Crystal  System  Functional  Remark  Harmonic wavenumber [cm-1]
SiO$_{2}$(101) (α-cristobalite, 4.9 single silanols/nm²)  band of the twist of CH2 bonded to C and N (mixed with the twist of CH2 bonded to two C; the lower in wavenumber of 2 such; one mode per cell) at the reacting site after the step O-H* + SiMe3(NC4H8) → O-SiMe2(NC4H8)* + CH4, A$_{cell}$ = 1.6 nm²  rev-vdW-DF2  such values missed their lab check in r2SCAN+rVV10; the product may have lower forms  1191